Sr3ZrFe2O9 in P-3m1, neutral O vacancy (next to 1 Fe and 1 Zr), 45-atom cell, from the pure elements | GGA-PBEsol (remark: doubtful) | defect formation enthalpy ΔHf 2.6 eV
Ru3B in Cmcm | N12 | electronic density of states near the Fermi level (within about 0.2 eV) 0.833 states/eV per atom
Ga2InAl5Te4Se4 in Pm | r²SCAN+D3(BJ) | mean atomic volume 28 A^3/atom
InCuCl4 in I-4, In-site Al, 20% Al substitution | DD-r²SCANH (remark: doubtful) | theoretical largest energy gap near the Fermi level 4.213 eV